Calculated properties

Q: What does r²SCAN+rVV10 with independent particles and HSE06's gap give for Mg3Ga2Te4 [I41/amd]?
A: The ion-clamped dielectric constant within the independent-particle approximation (IPA) is 7.34, the maximum theoretical power conversion efficiency (PCE) of a solar absorber layer 500 nm thick is 17.1 % and the optical absorption coefficient α at 589 nm is 6.42 per μm.

Q: What does r²SCAN+U with independent particles and r²SCAN+U's gap give for Ba2CuO3 [P42/mmc]?
A: The ion-clamped dielectric constant within the independent-particle approximation (IPA) is 5.62 and the optical absorption coefficient α at 589 nm is 11.61 per μm.